Computed values

r2SCAN+rVV10 gives PbCu₂CdTe₃S in Cm, No. 8 a volumetric mass density of 6.36 g/cc, an E_hull (compound itself excluded from the hull) of 115 meV atom⁻¹, a cohesion energy of 3.15 eV atom⁻¹ and a DOS(E_F) of 0.17 per eV per atom.
r2SCAN, Reuss's bound at 300 K predicts that La2InTe in R-3m has a Reuss bulk modulus K_R at room temperature (r2SCAN) of 46.6 GPa.
r²SCAN predicts that Ho₄GeSi₃ in Pmm2, No. 25 has an electron-phonon resistivity at 300 K of 25 μΩ-cm.
r2SCAN+U predicts that macedonite (lead titanate) has a four-phonon contribution to the total scattering rate of heat-carrying phonons at room temperature (BTE, r2SCAN+U) of 15.3 %.